Simulation summary

* SrYbH₂Cl₂ (P4mm): r²SCAN atomic volume 17.8 Å^3/atom
* Li₂MnCr(PO₄)₂ (P2₁/m): r²SCAN+U principal EFG component Vzz at the Mn site 3.89 ×10²¹ V/m², asymmetry parameter η of the Mn EFG tensor 0.47, Mn quadrupolar coupling constant CQ (absolute value) 31.0 MHz, highest pure quadrupole resonance frequency of manganese 8.94 MHz, principal EFG component Vzz at the Cr site 8.37 ×10²¹ V/m², asymmetry parameter η of the Cr EFG tensor 0.18
* ZrNb₂Sb (Cmcm): r²SCAN real part of the dielectric function at 633 nm 2.4, Im(ε) at 633 nm 22
* SrAg₂CrF₈ (P2/m): r²SCAN average chromium spin moment with its induced spin polarisation included 1.99 μB
* Gd₂SnAt₂ (P3̄m1): r²SCAN+rVV10 density of states effective mass for electrons 1.1 m0, effective density of states in the conduction band at 300 K 2.9e+19 cm⁻³, splitting between the lowest CB and the next like-spin CB 0.00 eV, hole effective mass 0.99 m0, density of states effective mass of holes 1.5 m0, hole effective density of states (Nv) at 300 K 4.6e+19 cm⁻³
* Ga(HF₂)F₂ (C2/c): r²SCAN+rVV10 energy above hull (E_hull) 64 meV atom⁻¹, cohesive energy (E_coh) 3.94 eV per atom, density 3.97 g cm⁻³
* Mn₂AgAu₈ (C2/m): r²SCAN enthalpy of formation -0.17 eV per atom
* PrNiB₄ (I4/mmm): r²SCAN unscreened plasma frequency 2.71 eV, rms band velocity at the Fermi level 3.04 ×10⁵ m/s, λ × ρ0 22.8 ×10⁻¹⁶ Ω m², min. plasma freq. 2.71 eV, largest intraband plasma frequency 2.72 eV, resistivity–mean free path product along the best axis 22.1 ×10⁻¹⁶ Ω m²
* NiPt₂In₄ (R3̄m): r²SCAN abs. cross section per particle volume (small sphere in water, 400–700 nm) 18 μm²/μm³, abs. cross section per particle volume (small sphere in water, 700–1350 nm) 4.4 μm²/μm³
* Y₂CuB₄O₁₀ (P2₁/c): r²SCAN me* (24° from [101]) 12 m0, effective electron mass in the b direction 24 m0, me* (14° from [101̄]) 27 m0
* CsRbCO₃ (C2/c): r²SCAN electron band mass 0.50 m0
* MgNi₄Sn₆ (I4̄2m): r²SCAN elastic modulus c11 130 GPa, elastic modulus c12 82.4 GPa, elastic modulus c13 61.1 GPa, elastic modulus c33 164 GPa, elastic modulus c44 34.3 GPa, elastic modulus c66 24.6 GPa
* Li₃Mn₂(HP₂O₇)(P₂O₇) (P1): r²SCAN+U atomic volume 11.6 Å^3/atom
* La3Y4Te8 (C2/m): r²SCAN+rVV10 average La Bader charge 1.53 e, average Y Bader charge 1.72 e, average Te Bader charge -1.43 e
* BaSn2VF8 (P-1): r²SCAN+U average vanadium spin moment with its induced spin polarisation included 3 μB
* Rb₂CaCuF₆ (P4/mmm): r²SCAN energy above hull (E_hull) 29 meV atom⁻¹, cohesive energy (E_coh) 4.30 eV per atom, density 4.15 g cm⁻³